r2SCAN gives Hg2GeSe4 [I-4] a density ρ of 6.89 g/cm^3, a formation energy ΔEcp relative to the most competing phases of -9 meV atom⁻¹ and a cohesion energy of 2.43 eV per atom. Measurements on it find a density of 7.09 g/cm³ (tetragonal, low-temperature modification, direct experimental density, not X-ray).